| crystal | case | theory | remark | atom-projected weight of F at the conduction band edge EC [%] | energy of the minority-spin conduction band edge relative to the majority-spin edge [eV] |
|---|---|---|---|---|---|
| F-doped 2H-MoS2 (P63/mmc) with 2.08% of S sites substituted (7.7×10²⁰ cm⁻³) | bulk layered host, neutral dopants in periodic supercell geometry, lattice held at undoped r2SCAN+rVV10 values, site sym. m, w/o SOC | LAK on r2SCAN+rVV10 geometries | not checked against measurements; another form is close in energy, and other methods may prefer it | 0.5 | 0.004 |